Calculated properties

Task: estimate the DFT-PBEsol result for the (001) surface of CrSi in P213 (9.1 Å film) (remark: doubtful).
Answer: avg. NN distance rNN 2.306 Å, vertical distance between the film's topmost and bottommost nuclei 7.694 Å and shortest nearest-neighbor distance 2.217 Å

Q: What does DFT-PBE give for the (100) surface of Zn5S2Se3 in I-4m2 (4.0 Å film)?
A: The avg. NN distance rNN is 2.326 Å, the vertical distance between the film's topmost and bottommost nuclei is 3.735 Å and the shortest nearest-neighbor distance is 2.261 Å.

Q: What does DFT-PBE give for orthorhombic copper germanium selenide (100) in #44 (10.1 Å film)?
A: The avg. NN distance rNN is 2.386 Å, the vertical distance between the film's topmost and bottommost nuclei is 8.668 Å and the shortest nearest-neighbor distance is 2.353 Å.

Task: estimate the DFT-PBEsol result for the (0001) surface of alpha-Al2O3 in R-3c (6.5 Å film).
Answer: avg. NN distance rNN 1.784 Å, vertical distance between the film's topmost and bottommost nuclei 4.316 Å and shortest nearest-neighbor distance 1.699 Å